Calculated properties

We ran PBEsol on HSE06 geometries on W at an interstitial site in zincblende SiGe (an ordered alloy, charge +1, spin 1/2, about C3v symmetry, nucleus: W with 4 Si at 2.44 to 2.52 Å and 6 Ge at 2.79 to 2.87 Å, part of the defect and with the most spin) (remark: transition-metal guests' couplings missed their lab check; sensitive to the k-mesh; much of the isotropic part may be the PAW potential's error; the PAW potential made test molecules' isotropic parts too large; rough, as it's sensitive to the k-mesh; the orbital term is left out, and may be large; the isotropic part lacks core polarization) and found that its A_iso(¹⁸³W) is 3.29 MHz.
When Sc substituting for Hf paired with W substituting for Hf in baddeleyite-type hafnium oxide (charge -1, spin 1, about C1 symmetry, nucleus: W with 7 O at 1.99 to 2.21 Å, part of the defect and with the most spin) is calculated with PBEsol on HSE06 geometries (remark: transition-metal guests' couplings missed their lab check; much of the isotropic part may be the PAW potential's error; the PAW potential made test molecules' isotropic parts too large; the orbital term is left out, and may be large; the isotropic part lacks core polarization), the A_iso(¹⁸³W) is -108 MHz.
We ran DD-PBE0 on HSE06 geometries on W substituting for Hf paired with H at an interstitial site in HfZrO4 (HZO) (Pc) (polar orthorhombic phase, Hf and Zr in alternate (001) planes, charge +1, spin 1, about C1 symmetry, nucleus: W with 7 O at 2.03 to 2.21 Å and 1 H at 2.41 Å, part of the defect and with the most spin) (remark: transition-metal guests' couplings missed their lab check; much of the isotropic part may be the PAW potential's error; the PAW potential made test molecules' isotropic parts too large; the orbital term is left out, and may be large; the isotropic part lacks core polarization) and found that its A_iso(¹⁸³W) is -200 MHz.